- AgCd (space group Pm-3m): DFT (r2SCAN) lattice parameter a 3.344 Å, density ρ 9.782 g/cm³, average nearest-neighbor distance 2.896 Å, minimum distance from Ag to its nearest neighbors 2.896 Å, distance from silver to the furthest atom in its first coordination sphere 2.896 Å [observed: a = 3.325 Å (B2 (CsCl type))]